Simulation summary

[HSE06 ΔSCF on r2SCAN geometries] amorphous InGaZnO4 (cooled at 270 K/ps), O atom (neighbours Ga at 1.87 Å (which has 5 O), In at 2.05 Å (5 O), In at 2.14 Å (6 O); 1.94 Å from the defect) at an O vacancy (charge +2; the missing O was bonded to 3 In; nearest metals In at 2.3 Å, In at 2.5 Å, In at 2.7 Å, In at 3.2 Å and Ga at 3.5 Å) (remark: not checked against measurements; a learned potential made the glass; without the cell's charged background, about 0.2 eV higher per unit of positive charge): core-level O 1s binding-energy shift (relative to its element's mean in the defect-free film) = -0.63 eV
[HISS] V_O defect in the interface region of a-Y2O3 on a-SiO2, 0.7 Å into the amorphous Y2O3 from interface 1, total charge +1, reaction: H in the O vacancy → the vacancy + H on a nearby anion (remark: one path at one site in one model; not checked against measurements): forward barrier = 2.96 eV
[RPBE//rev-vdW-DF2] HCN on Si-terminated NiSi2(111) (remark: the same calculation in rev-vdW-DF2 missed its lab check): adsorption energy (negative if bound) = -0.34 eV, formation energy (against CH4(g), NH3(g) and H2(g)) = 2.86 eV
[rev-vdW-DF2] step TiHI3* + H* → TiI3* + H2* on Al3Ti(110) with Al termination (remark: this method missed its lab check; the saddle is only one stage's, and another may be higher; DFT didn't follow the whole path): activation barrier from the separately adsorbed reactants = 0.87 eV
[scalar-relativistic PBE0] Mg + Ge system (two neutral atoms in free space), collision: head-on, energy: CM frame, electronic state: lowest found (remark: not checked against measurements): distance of closest approach (at 1000 eV) = 0.4555 Å, distance of closest approach (at 3000 eV) = 0.3017 Å
[r2SCAN on r2SCAN+rVV10 geometries] bare (110)-oriented molybdenum surface, surface Mo atom (bonded to 10 Mo, and to 3 C of the adsorbate; 0.1 Å above the adsorbate-free surface's top heavy atom) beside reacted PhSH (split into C6H5S (on Mo) and H (on Mo)), adsorbed at a surface density of 0.89 × 10¹⁴ per cm² (remark: other products may be lower): Bader charge of Mo (ground state) = 0.29 e, Bader charge of Mo (with the core hole, counting its charge) = -0.18 e
[DFT-PBEsol] rutile TiO2 with 2 Al_Ti and 1 V_O per 16-f.u. cell, coherent epitaxial (110) film on MoO2, most stable of the arrangements tested, P1 structure (remark: not checked against measurements; the rutile cell can't hold a distortion that may lower it; for one orientation of the dopants): strain energy relative to the stress-free cell = 160.9 meV per formula unit, mean in-plane stress (positive if tensile) = -4.7 GPa, strain imposed on the film's plane through the basal lattice constant (positive if tensile) = 5.80 %, strain imposed on the film's plane through lattice constant c (positive if tensile) = -5.44 %
[HSE06+D3(BJ)//r2SCAN+rVV10] supported Ir4 cluster on SiO2(101) in the α-cristobalite phase (NH2 density 4.9 nm⁻²), unreacted adsorbed state (remark: the same calculation in r2SCAN+rVV10 missed its lab check; may include a change of the surface itself; rests on an intact structure that is metastable against reacting with the surface; the surface is metastable, as it has a lower form): energy of the heaped or upright form less the flat-lying form = 0.21 eV